First-principles data

rev-vdW-DF2 run on SiF2I on the Si-terminated (110) surface of Mo5Si3 (remark: this method missed its lab check) finished: formation energy (against HF(g), SiH4(g), HI(g) and H2(g)) = -4.27 eV
optB88-vdW//rev-vdW-DF2 run on decomposition of surface-bound HCOO to surface-bound CO2 and hydrogen adatom on Mo(110) (remark: not checked against measurements) finished: reaction energy (each species adsorbed separately) = -0.09 eV
B3LYP-D4/C-PCM run on aqueous reaction of OH⁻ and N(CH3)4⁺ with Si(OH)3-N(SiH3)2 (a model cluster for Si3N4) that breaks the Si–N bond, 3 further explicit waters, etchant at 1 mol/L, its parts already together, associative path (remark: this method missed its lab check; ωB97M-V's Si-N barriers are far below those from measured etch rates) finished: Gibbs energy rise at 25 °C (between the two points that set ωB97M-V's barrier) = 90.3 kJ/mol
DFT-r2SCAN run on w-Ga0.75Sc0.25N:Gd with Gd at 4.17% of cation sites, stress-free, one quasi-random Ga34Sc12Gd2N48 cell (remark: not checked against measurements) finished: lattice constant a = 3.303 Å, lattice constant c = 5.223 Å
ωB97M-V//ωB97X-D3(BJ) run on gas-phase dissociation TaCl5(PMe3)⁻ → TaCl4(PMe3)⁻ + Cl (remark: not checked against measurements) finished: dissociation energy at 0 K = 4.18 eV
B3LYP-D4/C-PCM run on the second transition state in the aqueous cleavage of the Si-N bond of Si(CH3)2(NH2)-NHSiH3 (a cluster model of SiCN) by water (helped by H3PO4), 3 further explicit waters, etchant at 1 mol/L, associative path; at this point: 2 H transfers finished: Si-N distance (bond to the leaving group) = 1.827 Å, magnitude of the imaginary frequency = 786 cm-1
DFT-r2SCAN run on F on O's site in amorphous In-Zn oxide (In:Zn = 1:1), at an O site originally bonded to In at 2.08 Å, In at 2.12 Å, In at 2.15 Å, Fermi level at the conduction band minimum, against ½F2 and ½O2 (remark: a learned potential made the glass; not checked against measurements; one site in one model; may include the glass's own relaxation) finished: formation energy (charge +1) = -1.44 eV
r2SCAN ΔSCF run on monoclinic IGZO (space group P2/m), complex formed by interstitial O and a H interstitial defect (O_{i}–H_{i}), Ga and Zn ordered in rows, charge -1, atom: Ga with 6 O at 1.92 to 2.11 Å, 1.9 Å from the defect (remark: such values missed their lab check, which had only other elements) finished: core-level Ga 2p binding-energy shift (relative to the perfect crystal) = -0.67 eV, initial-state part of the Ga 2p shift (relative to the perfect crystal) = -0.70 eV, final-state (screening) part of the Ga 2p shift (relative to the perfect crystal) = 0.03 eV